Simulation summary

TiNbO4 (space group I-4m2, tetragonal) by WC => calculated band-gap energy 0.00 eV
Al3P2As (space group Pmm2) by PBE => calculated band-gap energy 1.30 eV